AlClI/CoAl(110) with mixed Al/Co termination by rev-vdW-DF2 (remark: a bond is so stretched that an adsorbate may be little more than its pieces; some starts fell apart, so it may be short-lived) → shortest bond from adsorbate Al to surface Co 2.23 Å, shortest bond from adsorbate Al to surface Al 2.81 Å, shortest bond from adsorbate I to surface Co 2.57 Å, shortest bond from adsorbate I to surface Al 3.04 Å, Al-Cl bond length within the adsorbate 2.11 Å
AlHMe2 adsorbed on bare Co(0001), coverage 1.19 per nm², reacted: split into AlCH3 (on Co), H (on Co) and CH3 (on Co), 1 Al-H and 1 Al-C bonds opened by r2SCAN+rVV10 → shortest bond from adsorbate Al to surface Co 2.40 Å, shortest bond from adsorbate C to surface Co 2.16 Å, shortest bond from adsorbate H to surface Co 1.73 Å